Simulation summary

crystal & symmetry & case & theory & remark & result \\
\hline
CaGe$_2$Rh$_2$Sr & P4mm, no. 99 & - & GGA-PBEsol & - & DOS near E$_F$ (about ±0.4 eV) 0.572 states/eV per atom \\
HgZn3STe3 & Amm2 & (010) surface, 8.5 Å film & r²SCAN+rVV10 & - & E$_{vac}$ − E$_{CBM}$ 4.81 eV \\
NbCoAl5 & P4/mmm & neutral Al vacancy (11-fold site), 28-atom cell, from the pure elements & r2SCAN meta-GGA & doubtful & E$_{form}$ 1.72 eV \\
BaMnP$_2$Se$_8$(10-10) & P-3, no. 147 & 10.5-Å-thick slab & HSE06 hybrid DFT & - & VBM depth below vacuum 6.17 eV \\